First-principles data

We ran r²SCAN with semicore states on an In atom (bonded to 6 O at 2.09 to 2.27 Å) in amorphous InGaZnO4 (defect-free, quenched sample 4) (remark: such values missed their lab check, which had only other elements; a learned potential made the glass) and found that its ¹¹⁵In NQCC (C_Q) is -131 MHz.